Task: estimate the r²SCAN+U result for RbInTiF6 (space group Cm).
Answer: electric field gradient Vzz at Rb -1.61 ×10²¹ V/m², electric field gradient asymmetry η at the rubidium nucleus 0.56, size of the Rb NMR quadrupolar coupling CQ 5.18 MHz, highest pure quadrupole resonance frequency of rubidium 2.72 MHz, electric field gradient Vzz at In -6.35 ×10²¹ V/m² and electric field gradient asymmetry η at the indium nucleus 0.12

Q: What does r²SCAN+rVV10 give for TaNi2TeSe (space group Pnma, No. 62)?
A: The electric field gradient Vzz at Ta is -8.59 ×10²¹ V/m², the electric field gradient asymmetry η at the tantalum nucleus is 0.40, the size of the Ta NMR quadrupolar coupling CQ is 659 MHz, the highest pure quadrupole resonance frequency of tantalum is 139 MHz, the electric field gradient Vzz at Te is -9.31 ×10²¹ V/m² and the electric field gradient asymmetry η at the tellurium nucleus is 0.24.